## CsRbNiBr5 [Imm2]
r2SCAN meta-GGA results
formation energy: -1.4 eV/atom

## Eu2AgAuAs2 [P-6m2], +3% axial strain along [1-100] at fixed cross-section
DFT (PBEsol) results
net magnetic moment: 2.3 μB/atom

## LaAuIn5 [P4/mmm]
r2SCAN meta-GGA results
volume: 26 Å³/atom

## ordered V3Al0.5Ga0.5 [Amm2], in the Ta6AlGa lattice
BEEF-vdW results
calculated band gap: 0.0 eV

## Zn3PbHg2S6 [P1]
MACE-MPA-0 (machine-learned potential) results
lowest optical phonon at the zone centre (negative if imaginary): 28.18 cm⁻¹

## Ba2CoLiN [P4/mmm], on the lattice of Ba2CoAgN
r2SCAN+rVV10 results
net magnetic moment: 0.0 μB/atom

## SrNiSn2Ge [I4mm]
SG4 results
density of states within about 0.2 eV of the Fermi level: 0.298 states/eV per atom

## HfTeHI [R3m], strained +2.25% in shear between [1-100] and [0001]
SOGGA11 results
hole mass (harmonic mean over directions): 0.617 m_e

## Ca2Si3O8 [C2/m]
DFT (PBEsol) results
remark: doubtful
hole mass (harmonic mean over directions): 2.316 m_e

## CdBe2S3 [Cc]
r2SCAN meta-GGA results
formation energy: -1.0 eV/atom

## Ti2PtAl3 [P6_3/mmc]
optB86b-vdW+SOC results
density of states within about 0.4 eV of the Fermi level: 0.943 states/eV per atom
largest spin moment on one atom: 0.293 μB
largest orbital moment on one atom, in size: 0.009 μB

## ordered Ta0.8Nb0.2W [P4/mmm]
r2SCAN meta-GGA results
volume: 17 Å³/atom

## C7H5P [Pc]
r2SCAN+D3(BJ) results
volume: 12 Å³/atom

## NaCl, (110) biaxial strain, ε = +0.75%
DFT (PBEsol) results
static dielectric constant: 6
observed: unstrained NaCl (halite, Fm-3m): static permittivity = 5.9 (at 1 MHz)

## AuPd2SnBi [P3m1]
r2SCAN meta-GGA results
reflectance at 589 nm: 68.94 %
refractive index at 589 nm: 2.392
extinction coefficient at 589 nm: 4.394
refractive index at 193 nm: 0.880
extinction coefficient at 193 nm: 1.556

## Nb2Ti2BiSb [I4mm]
r2SCAN meta-GGA results
remark: without LO-TO splitting
highest zone-center phonon frequency: 284 cm-1

## TaPd [P4/nmm], +3% biaxial strain parallel to (001), zero out-of-plane strain
EAM (force field) results
remark: doubtful: it relaxed to a cell whose proportions differ from the given one's by over 8%
energy relative to the unstrained cell: 31.47 meV/atom
mean in-plane stress, positive in tension: 9.306 GPa

## PoSbBr [P3m1]
rev-vdW-DF2 results
elastic constant C33: 34.50 GPa
elastic constant C44: 16.17 GPa
Poisson's ratio (Hill average): 0.265

## LiFeI4 [P2/m], moments aligned ferromagnetically
r2SCAN+rVV10 results
net magnetic moment: 0.8 μB/atom

## MnAu2Al [Pmmm]
HSE06 hybrid DFT results
net magnetic moment: 0.0 μB/atom
observed: MnAu2Al (L2_1, Fm-3m): saturation moment per atom = 1.05 μB

## TiCrAl6 [P4/mmm]
DFT (PBEsol) results
density: 3.666 g/cm³
mean distance to the nearest neighbour: 2.676 Å
lattice constant a: 3.785 Å
lattice constant c: 8.276 Å
mean distance from the Ti site to its 12 nearest neighbours: 2.794 Å

## C15 TaCo2 [Fd-3m]
SevenNet-l3i5 (machine-learned potential) results
formation energy: -0.3 eV/atom

## Al7AsSb6 [I-4m2]
PET-OMat-S (machine-learned potential) results
formation energy: -0.2 eV/atom

## Li4NCl [R-3m], (10-10) biaxial strain, ε = +1.5%
optB88-vdW results
volume: 13 Å³/atom